Simulation summary

Pca2_1 Hf0.5Zr0.5O2 (101) slab in vacuum (8 cation layers), polar axis c, Hf and Zr in alternate planes, with 1 × (O²⁻ added on the positive face and O²⁻ taken off on the negative face) per 37 Å² cell
functional: r2SCAN+rVV10
remark: not checked against measurements; it may have no barrier to the lower form; only metastable
mean bond length in cation layer 7 (counted from the polarization's positive face): 2.117 Å
mean bond length in cation layer 8 (counted from the polarization's positive face): 2.040 Å

Pca2_1 HfO2 (101) slab in vacuum (8 cation layers), polar axis c, with 1 H2O taken up on each face per 36 Å² cell
functional: r2SCAN+rVV10
remark: not checked against measurements; it may have no barrier to the lower form; only metastable
mean bond length in cation layer 7 (counted from the polarization's positive face): 2.106 Å
mean bond length in cation layer 8 (counted from the polarization's positive face): 2.073 Å

Pca2_1 ZrO2 (101) slab in vacuum (8 cation layers), polar axis c, with 3 HCl taken up on each face per 37 Å² cell
functional: r2SCAN+rVV10
remark: not checked against measurements; it may have no barrier to the lower form; only metastable
mean bond length in cation layer 7 (counted from the polarization's positive face): 2.146 Å
mean bond length in cation layer 8 (counted from the polarization's positive face): 2.236 Å

(210) slab in vacuum with 19 cation layers cleaved from bulk rock-salt MgO (space group Fm-3m), bare
functional: r2SCAN+rVV10
remark: not checked against measurements
mean bond length in cation layer 7 (counted from the surface, mean of both faces): 2.096 Å
mean bond length in cation layer 8 (counted from the surface, mean of both faces): 2.094 Å
mean bond length in cation layer 9 (counted from the surface, mean of both faces): 2.093 Å
mean bond length in cation layer 10 (counted from the surface, mean of both faces): 2.094 Å

free-standing β-Ga2O3 (010) slab (C2/m phase) with 7 cation layers, indexed on a 12.2 × 3.0 × 5.8 Å cell, bare
functional: r2SCAN+rVV10
remark: not checked against measurements; it may have no barrier to the lower form; only metastable
mean bond length in cation layer 7 (counted from the face with the higher vacuum level): 1.830 Å